With r²SCAN, we obtain for vacancy-assisted Sb migration in IrSi [Pnma] (on Si's site, paired with a vacancy of Si, axes b < a < c) (remark: not checked against measurements) a solute-vacancy binding energy (positive if they attract) of 0.47 eV.
Calculations on vacancy-assisted Co migration in AlSc [Pm-3m] (on Al's site, paired with a vacancy of Al) with r²SCAN (remark: not checked against measurements) yield a solute-vacancy binding energy (positive if they attract) of -0.05 eV.
Calculations on vacancy-assisted Hf migration in Al3Nb [I4/mmm] (on Al's site, paired with a vacancy of Al) with PBEsol on r2SCAN geometries (remark: not checked against measurements) yield a solute-vacancy binding energy (positive if they attract) of 0.18 eV.
With r²SCAN, we obtain for Ge migration by the vacancy mechanism in RhAl [Pm-3m] (on Al's site, paired with a vacancy of Al) (remark: not checked against measurements) a solute-vacancy binding energy (positive if they attract) of 0.42 eV.